First-principles data

DFT (PBEsol) run on Ag3AuO6 (space group P1) finished: hole conductivity effective mass (directional harmonic mean) = 2.586 m0